Calculated properties

formula, space group, method, bulk modulus B [GPa], experiment
tetragonal YTi5Al4, P4/mmm, PET-OMat-S (machine-learned potential), 94, -
Sc2Se3, R-3c, PBEsol, 71, -
tetragonal Hf2PdCu3, P4mm, PET-OMAD-S (machine-learned potential), 143, -
tetragonal ScAgS2, P-421m, PBEsol, 81, -
monoclinic Ag2Ga2Te3S, C2, PET-OMAD-S+D3(BJ) (machine-learned potential), 39, -
trigonal NaRuF6, P312, PBEsol, 17, -
CaMg5As4, P-3m1, LDA, 59, -
orthorhombic HfNb2TaC4, Pmm2, PBEsol, 308, -
tetragonal MoSi, P4/nmm, PET-OMAD-S (machine-learned potential), 209, -
rhombohedral Sr2Pd3Ge, R-3m, HSE06, 78, -
SrAuZnSi2, I-4m2, HSE06, 82, -
trigonal MnNiPdO6, P312, rVV10, 75, -
tetragonal lithium thiogallate (LiGaS2), P-4m2, PBEsol, 51, -
trigonal lithium aluminum selenide (LiAlSe2), P-3m1, PET-OMAD-S (machine-learned potential), 55, -
triclinic SrPbCl2I2, P-1, r2SCAN+rVV10, 22, -
trigonal MoSi3C4, P3m1, MACE-MPA-0 (machine-learned potential), 190, -
tetragonal Rb2In2PbSn, P4mm, HISS, 18, -
monoclinic AgGaSe2O8, C2/m, PBEsol, 45, -
orthorhombic ZrAgGa, Amm2, PET-OMat-S (machine-learned potential), 105, -
Ti2WNi, P4/mmm, HSE06, 184, -
ScNi4Al, Cmmm, PBEsol, 165, -
trigonal TiNb3C2P2, P3m1, MACE-MPA-0 (machine-learned potential), 231, -
orthorhombic Sn5PbSiO8, Imm2, MACE-MPA-0+D3(BJ) (machine-learned potential), 30, -
rhombohedral Be4SiGe, R-3m, PET-OMAD-S (machine-learned potential), 90, -
hexagonal titanium aluminide (TiAl), P-6m2, r2SCAN, 114, "TiAl (γ, P4/mmm): bulk modulus = 110 GPa (298 K)"
tetragonal ZrHfIr6, P4/mmm, PBEsol, 302, -
hexagonal Ru7Pt, P-6m2, PBEsol, 337, -
tetragonal Ta3AuZn2, P4/mmm, PET-OMat-S (machine-learned potential), 162, -
orthorhombic Mn2CoRu3Sn2, Fmmm, PBEsol, 210, -
tetragonal LaAu2GeSi, I4mm, SevenNet-l3i5 (machine-learned potential), 94, -
cubic CaLiLuIn, F-43m, HSE06, 40, -
rhombohedral La2Co3Ge, R-3m, PBEsol, 121, -